DFT (r2SCAN) run on orthorhombic LaInO3 [Pnma] finished: longest distance from O to its first shell of neighbours = 2.502 Å
hybrid DFT (HSE06) run on tungsten(VI) oxide [Pbcm], -1.5% strain applied along the [100] axis finished: longest distance from O to its first shell of neighbours = 1.886 Å